Computed values

- elementary step CH2C(C)CCHCHC(C)CCHO* + * → CCHCHC(C)CCHO* + CH2CC* on Ru(0001): RPBE//rev-vdW-DF2 (remark: not checked against measurements) reaction energy with each species adsorbed separately -0.37 eV
- low quartz (SiO2), interstitial hydrogen next to interstitial hydrogen, net spin 1 μB at charge -1 and 0 μB at charge -2: HISS (remark: one charge is never the lowest (negative U); the pair isn't bound at some charges; such values missed their lab check) vertical photoionisation energy for electron release from charge state -2 5.14 eV, vertical photoluminescence energy for hole capture at charge -2 3.84 eV
- aminated monoclinic HfO2(001), with 3.8 bridging NH2 and 3.8 bridging OH per nm², C atom (bonded to H and 2 C; one of 5 alike) of intact adsorbed aniline, coverage 0.95 per nm²: PBEsol ΔSCF on r2SCAN+rVV10 geometries (remark: its lab check passed, but had no case like this; the surface is metastable, as it has a lower form) C 1s core ionization energy (relative to the vacuum level of the surface with no adsorbate, calibrated using one experimental peak) 289.46 eV
- ZnInGaO4 (#160), rhenium-for-gallium substitution: DD-RSH-CAM nearest-neighbor Re-O distance (charge state +4) 1.75 angstrom, Δr(Re) from the lattice site, q = +4 0.01 angstrom, nearest-neighbor Re-O distance (charge state +3) 1.74 angstrom, Δr(Re) from the lattice site, q = +3 0.06 angstrom, nearest-neighbor Re-O distance (charge state +2) 1.83 angstrom, Δr(Re) from the lattice site, q = +2 0.00 angstrom
- diamond cubic Si (Fd-3m), Mn on Si's site, neutral, 3 unpaired electrons, 1e20 defects/cm³: PBEsol (partly with r2SCAN force constants) + T-matrix and Boltzmann transport (remark: the same calculation in r2SCAN missed its lab check; leaves out scattering by the defect's spin or reorientation; rough, as its electronic state depends on the k-points; rough, as an atom is too loosely held to be harmonic) lattice thermal conductivity at 300 K with a boundary scattering length of 20 nm 10.6 W/(m K), lattice thermal conductivity at 300 K with a boundary scattering length of 100 nm 18.1 W/(m K), lattice thermal conductivity at 300 K with a boundary scattering length of 1000 nm 23.4 W/(m K)
- β-Si3N4, boron-for-silicon substitution next to a carbon-for-nitrogen substitution, charge -1, spin 1/2, on the N site with 3 Si at a mean 1.73 Å, about Cs symmetry, nucleus: Si with 4 N at 1.71 to 1.75 Å, 4.1 Å from the atom with the most spin, mean of 2 alike: r2SCAN on HSE06 geometries (remark: the isotropic part lacks core polarization) ²⁹Si isotropic hyperfine coupling constant -2.71 MHz, axial component b of the ²⁹Si hyperfine tensor (A∥ = a + 2b) -0.47 MHz
- α-Al2O3 (#167), phosphorus-for-oxygen substitution, charge +5, P relaxed off the site, like an interstitial beside a vacancy: HSE06 on-site IFC of P (softest axis) 6.6 eV/Å², on-site force constant of P along the intermediate principal axis 40.4 eV/Å², P self-force constant along the stiffest principal axis 54.4 eV/Å²